A (11-20)-oriented surface of YCuSi in P6<sub>3</sub>/mmc, hexagonal (4.1 Å slab) was studied in DFT-HSE06, where its VBM depth below vacuum equals 3.9 eV.
Within DFT-PBEsol, Sn<sub>Se</sub>[0] (8-fold site) in a sheet of W<sub>2</sub>SnS<sub>4</sub>Se<sub>2</sub> (27 atoms/cell) (remark: doubtful) is found to have a VBM depth below vacuum of 5.2 eV.
Within DFT-HSE06, a (010)-oriented surface of NaHgSe in C2/m, monoclinic (5.4 Å slab) is found to have a VBM depth below vacuum of 5.3 eV.
Within TM, the (100) surface of In4GaP4As in Imm2 (8.2 Å film) is found to have a VBM depth below vacuum of 5.1 eV.
Te<sub>I</sub> in a sheet of LaPtI (sublattice concentration 1/8) was studied in DFT-HSE06 (remark: doubtful), where its VBM depth below vacuum equals 4.9 eV.
Within DFT-HSE06, a (110)-oriented surface of Rb<sub>4</sub>KI<sub>5</sub> in I4/mmm, tetragonal (14.5 Å slab) is found to have a VBM depth below vacuum of 6.3 eV.
Within r²SCAN+D3(BJ), a sheet of Sc2Se3 in R-3m (1 layer) is found to have a VBM depth below vacuum of 6.7 eV.
Within DFT-PBEsol, the (010) surface of Ge3SiC in Cm (3.7 Å film) is found to have a VBM depth below vacuum of 4.9 eV.